Calculated properties

## single Fe adatom on freestanding graphene with a divacancy passivated by 4 H atoms, one per edge atom, where it lands
r2SCAN+rVV10 results
Bader charge of Fe: 0.85 e
μ_Fe (Hirshfeld): 1.99 μB
total spin magnetic moment: 2 μB
shortest Fe-H distance: 1.74 angstrom
shortest Fe-C distance: 1.95 angstrom